Formula & Space group & Case & Method & Remark & Formation energy [eV atom⁻¹] \\
\hline
Ga2O6Rh & Pnnm, orthorhombic & - & DFT (r2SCAN) & - & -1.3 \\
Ag2O4Sc & I4_1/a, tetragonal & - & SevenNet-l3i5 (machine-learned potential) & - & -1.2 \\
Al5Cu6Ti & Cmmm, orthorhombic & - & PET-MAD-S 1.6 (machine-learned potential) & doubtful: it relaxed to a cell whose proportions differ from the given one's by over 8% & -0.2 \\
CrN6NbW4 & P-6m2, hexagonal & FM & DFT (LDA) & doubtful: it includes the strain energy of another functional's geometry & -0.7 \\
Hf4InGa & Cmmm & - & GAM & - & -0.2 \\
AlRh7 & Fm-3m, cubic & - & TPSS & doubtful: it includes the strain energy of another functional's geometry & -0.3 \\
Fe4NbTa4V3 & P2/m, monoclinic & - & vdW-DF2 & - & -0.1 \\
Cu2SeTe2 & C2/m, monoclinic & - & hybrid DFT (HSE06) & doubtful: it includes the strain energy of another functional's geometry & 0.0 \\
N4NbO2Sc2Ta & Pm, monoclinic & - & DFT-PBEsol & - & -1.9 \\
AlBGaP3 & Cm, monoclinic & - & PET-OMAD-S (machine-learned potential) & - & -0.3 \\
Ru2ScTi2V2Zr & P-4m2, tetragonal & - & DFT (r2SCAN) & - & -0.4 \\
Au4Mg3Nb & P4/mmm, tetragonal & - & DFT (LDA) & doubtful: it includes the strain energy of another functional's geometry & -0.5 \\
GeNi4 & P-1, triclinic & - & PET-OMat-S (machine-learned potential) & - & -0.2 \\
CsInSe3 & Cc, monoclinic & - & DFT (LDA) & doubtful: it includes the strain energy of another functional's geometry & -0.7 \\
Nb5Ta & P-62m, hexagonal & - & PET-OMAD-S (machine-learned potential) & - & 0.3 \\
Cu2Rh2Zn & R-3m, rhombohedral & - & optB88-vdW & doubtful: it includes the strain energy of another functional's geometry & 0.0 \\